Simulation summary

1. ZrAlMoN3 [I4mm], S substituting for N (next to 4 Al, 1 Mo and 1 Zr), 6.67% S: rev-vdW-DF2 mean density of states in a window of roughly ±0.4 eV centred on EF 0.387 states/eV per atom
2. MgSe [Cm]: PBEsol average volume per atom 26 Å³/atom
3. Cd6SSe2Te3 [C222]: optB86b-vdW theoretical largest eigenvalue gap in the neighborhood of the Fermi level 0.371 eV, theoretical gap between the highest occupied and lowest unoccupied levels 0.371 eV
4. CaMgGa2 (110) [Fm-3m], 12.2 Å film: PBEsol work function φ 3.6 eV
5. AlBP2 (100) [Pmn21], 8.6 Å film: PBEsol γ_surf 0.7 J/m^2
6. La3RhPt2In3 [P31m], neutral In vacancy, 27-atom cell, from the pure elements: PBEsol defect formation enthalpy ΔHf 2.1 eV
7. Ti4NiC2 [Cmcm], Mn substituting for Ni, 1 in 6: PBEsol substitutional energy 1.0 eV
8. ScTaCo2Bi2 [Pmn21], Hf substituting for Sc, 1 in 4: r2SCAN a 4.311 Å, b lattice parameter 8.629 Å, c-axis lattice parameter 6.105 Å, avg. dopant–NN distance (10 neighbors) 2.905 Å, relative change in volume per atom -0.047 %
9. V2W (10-10) [P63/mmc], 8.5 Å film: r2SCAN γ_surf 3.1 J/m^2
10. Ni7Cu2 [P-31m]: PBEsol a 4.263 Å, c-axis lattice parameter 6.039 Å, crystal density 9.400 g/cm³, mean distance to the closest neighbouring atom 2.444 Å, smallest interatomic separation 2.436 Å
11. TiRu4NiAl2 [R-3m], neutral Ru vacancy (14-fold site), 32-atom cell: r2SCAN mean radial shift ⟨Δr⟩ of the defect's first neighbours (negative if inward) -0.031 Å, maximum host-atom displacement 0.172 Å
12. YbCu2Si2, (100) thin film, about 8 Å thick, with Ag for the outermost Cu: r2SCAN mean density of states in a window of roughly ±0.2 eV centred on EF 0.389 states/eV per atom